When ZB GaN containing 4.17% lithium and 8.33% hafnium (cation basis) (unstressed, disorder represented by a single Ga$_{42}$Hf$_4$Li$_2$N$_{48}$ quasirandom cell) is calculated with r2SCAN+rVV10, the volume per cation site is 23.26 Å³. We ran TASK on r2SCAN geometries on cubic SrTiO3 (Pm-3m) with Y on 3.7% of the Sr sites (6.2×10²⁰ cm⁻³) (periodic array of neutral dopants, at the undoped r2SCAN lattice, no spin-orbit coupling) (remark: not checked against measurements; forms that distort the whole host were lower) and found that its Fermi level position above the conduction band edge of the undoped host in the rigid-band approximation (RBA) at the same electron count is 0.102 eV and its Fermi-level DOS of the undoped crystal in the rigid-band approximation (RBA) at the same electron density n is 1e+22 per eV per cm³.